When BaAg2Sn3 in P6/mmm is calculated with SevenNet-l3i5 (machine-learned potential), the formation energy is -0.31 eV atom⁻¹.

When PdHgIn4 in Fd-3m is calculated with BEEF-vdW (remark: doubtful: it includes the strain energy of another functional's geometry), the formation energy is -0.08 eV atom⁻¹.

When GeMo2C2Sn in I-4m2 is calculated with DFT (PBEsol), the formation energy is 0.87 eV atom⁻¹.

We ran DFT (PBEsol) on rhombohedral InSc3O6 in R3, rhombohedral and found that its formation energy is -3.12 eV atom⁻¹.

When tetragonal ZnPd3Sc2Si4 in P-4m2, tetragonal is calculated with MACE-MPA-0 (machine-learned potential), the formation energy is -0.68 eV atom⁻¹.

We ran r2SCAN meta-GGA on hexagonal Al4MgSr in P6/mmm, hexagonal and found that its formation energy is -0.16 eV atom⁻¹.

We ran HSE06 hybrid DFT on monoclinic Sc3AsS3 in Cm, monoclinic and found that its formation energy is -1.58 eV atom⁻¹.

When rhombohedral In2Hf2C in R-3m, rhombohedral is calculated with r2SCAN meta-GGA, the formation energy is -0.65 eV atom⁻¹.

We ran optB88-vdW on trigonal Mo3TiSe7Te in P3m1, trigonal (remark: doubtful: it includes the strain energy of another functional's geometry) and found that its formation energy is -0.67 eV atom⁻¹.

We ran DFT (PBEsol) on InTiPt6 in P4/mmm and found that its formation energy is -0.67 eV atom⁻¹.

When rhombohedral Pb5S2Se2Te in R3m, rhombohedral is calculated with DFT (PBEsol), the formation energy is -0.50 eV atom⁻¹.

We ran DFT-LDA on tetragonal GaFeCr2N in P4/mmm, tetragonal and found that its formation energy is -0.46 eV atom⁻¹.

When tetragonal SrCsP in P4/nmm, tetragonal is calculated with DFT (PBEsol), the formation energy is -0.75 eV atom⁻¹.

We ran r2SCAN meta-GGA on triclinic PtCoFe10 in P-1, triclinic and found that its formation energy is -0.13 eV atom⁻¹.

We ran MS2 on tetragonal Rh2ScLuTe2 in P-4m2, tetragonal and found that its formation energy is -1.10 eV atom⁻¹.

We ran r2SCAN meta-GGA on cubic HfS2 in Fd-3m, cubic (remark: doubtful: it includes the strain energy of another functional's geometry) and found that its formation energy is -1.83 eV atom⁻¹.